Calculated properties

AuSn8Sb (C222)
functional: PBE
lattice constant a: 6.644 Å
lattice constant b: 12.58 Å
lattice constant c: 6.776 Å
density: 7.437 g/cm³
mean distance to the nearest neighbour: 2.955 Å
shortest distance from Sn to its first shell of neighbours: 2.929 Å

Sn3S2Se (Immm), fixed Pb3S2Se cell
functional: PBEsol
mean distance to the nearest neighbour: 2.952 Å
mean distance from the Sn site to its 6 nearest neighbours: 2.985 Å

Al2Zr2O7 (C2/m), P = 8 GPa
functional: r2SCAN
longest distance from Al to its first shell of neighbours: 1.811 Å
change in volume: -7.090 %

PtGe2 (Pnnm), +1% biaxial strain in the (001) plane
functional: r2SCAN
calculated band gap: 0.00 eV
expt.: unstrained PtGe2 (Pnnm): band gap = 0 eV (metallic, no gap)

CPb9 (I-4)
functional: LDA
remark: doubtful: it includes the strain energy of another functional's geometry
formation energy: 0.45 eV per atom

ordered Ta0.6Nb0.4C (Cm), under uniaxial strain of +1.5% in the [001] direction
functional: SevenNet-l3i5 (machine-learned potential)
volume: 11.8 Å³ per atom

half-Heusler titanium cobalt antimonide
functional: SevenNet-0 (machine-learned potential)
shear modulus (Hill average): 33.29 GPa
Young's modulus (Hill average): 90.90 GPa
elastic constant C11: 165.8 GPa
elastic constant C12: 85.55 GPa
elastic constant C44: 29.39 GPa
Poisson's ratio (Hill average): 0.365
expt.: Young's modulus = 196 GPa (half-Heusler, polycrystal, PEM)

WAs2 (tungsten diarsenide) (I4/mmm)
functional: PBE+D3(BJ)
formation energy: 0.19 eV per atom

ordered Ge1.5Si1.5N4 (Pm), under uniaxial strain of +1% in the [001] direction
functional: rev-vdW-DF2
electron effective mass: 0.37 electron masses

NbCr2RuCN (Pm), +1% equibiaxial strain in (001)
functional: PBE
longest distance from Cr to its first shell of neighbours: 1.972 Å
strain normal to the (001) plane: -0.709 %

ordered W0.25Mo0.75S3 (Pm)
functional: LDA
remark: doubtful: it includes the strain energy of another functional's geometry
formation energy: -0.39 eV per atom

TiCrCN (R3m)
functional: r2SCAN+rVV10
remark: not the ground state; doubtful: it includes the strain energy of another functional's geometry
formation energy: -0.98 eV per atom